Calculated properties

CaTiO3 [P4mm]; GLLB-SC (remark: doubtful); conduction-band effective mass 0.84 mₑ
CaSc2O4 [Pnma], +1.5% uniaxial strain along [010]; PBEsol; conduction-band effective mass 0.97 mₑ
TlMgSbBr6 [P312], at 0.5 GPa; PBEsol; conduction-band effective mass 0.98 mₑ
RbAuF6 [R-3m]; MGGAC (remark: doubtful); conduction-band effective mass 3.79 mₑ
ordered Zn0.4Cd0.6Se0.1S0.1Te0.8 [P1], -0.5% biaxial strain in the (001) plane; PBEsol; conduction-band effective mass 0.07 mₑ
ordered Sn0.5Ge0.5O2 [Cmmm], +2.4% biaxial strain in the (100) plane; mBEEF; conduction-band effective mass 0.19 mₑ
Ga4Al3P2As5 [Imm2]; r2SCAN; conduction-band effective mass 0.23 mₑ
NaNbS2 [P-6m2]; HSE06; conduction-band effective mass 0.52 mₑ
PbTa2O6 [Pmma]; mBEEF; conduction-band effective mass 0.66 mₑ
PbCd3Se2S2 [P1], P1 order with 68% unlike pairs; PBEsol; conduction-band effective mass 0.46 mₑ
Ba4Zr3O10 [I4/mmm]; r2SCAN; conduction-band effective mass 0.54 mₑ
PbZrSe3 [Pnma]; PBEsol; conduction-band effective mass 0.64 mₑ
C4H5IN2O [P-1], at 8 GPa; GLLB-SC; conduction-band effective mass 2.07 mₑ
ScKSnS4 [Imma]; AM05 (remark: doubtful: the gap is so narrow that the bands may be inverted); conduction-band effective mass 0.21 mₑ
AgNCO [R3m]; HSE06; conduction-band effective mass 0.71 mₑ
CaCdPH [P6_3mc]; r2SCAN; conduction-band effective mass 0.46 mₑ
BaZrHf2O7 [C2]; HSE06 (remark: doubtful); conduction-band effective mass 0.87 mₑ
CdSnO2 [Pmm2], at 8 GPa; r2SCAN; conduction-band effective mass 0.28 mₑ
In2S3 [R-3c], +1% uniaxial strain along [11-20], other dimensions held; r2SCAN; conduction-band effective mass 0.10 mₑ
Bi2Si3O9 [P6_3/m], at 4 GPa; r2SCAN; conduction-band effective mass 0.96 mₑ
CB4Cl6O [R3m], +3% shear strain between [11-20] and [0001]; r2SCAN+D3(BJ) (remark: doubtful: two programs disagree under rVV10); conduction-band effective mass 2.30 mₑ
willemite-II Si3N4 [I-43d], +0.5% biaxial strain in the (001) plane; PBEsol (remark: doubtful); conduction-band effective mass 0.59 mₑ; vs measured: Si3N4 (amorphous): electron mass = 0.5 m_e (film, approximate value)
C8H9NTe [P-1]; r2SCAN+rVV10; conduction-band effective mass 1.11 mₑ
chalcopyrite AgInS2 [I-42d], -1.5% uniaxial strain along [110], other dimensions held; PBEsol (remark: doubtful: the gap is so narrow that the bands may be inverted); conduction-band effective mass 0.06 mₑ